Al(CH3)2Cl adsorbed on the mixed aluminum/rhodium-terminated (110) face of RhAl already covered with 11.9 fluorine atoms per square nanometer, slab area 1.01 × 10⁻¹⁴ cm² per cell by rev-vdW-DF2 (remark: the surface itself rearranges; the layer rearranges into a higher form than its reference, and a lower one may exist; an adsorbed state may be short-lived; it may split as it lands; the layer has a lower arrangement that the search missed; may include a further rebuilding of the surface) -> shortest bond from adsorbate Al to surface Rh 3.07 Å, shortest bond from adsorbate Al to surface Al 3.14 Å, shortest bond from adsorbate C to surface Rh 2.26 Å, shortest bond from adsorbate Cl to surface Rh 2.43 Å, longest Al-C bond length within the adsorbate 2.28 Å, Al-Cl bond length within the adsorbate 2.32 Å
Al(CH3)F adsorbed on Rh(100) by rev-vdW-DF2 -> shortest bond from adsorbate Al to surface Rh 2.47 Å, shortest bond from adsorbate C to surface Rh 2.30 Å, Al-C bond length within the adsorbate 2.25 Å, longest C-H bond length within the adsorbate 1.13 Å, Al-F bond length within the adsorbate 1.67 Å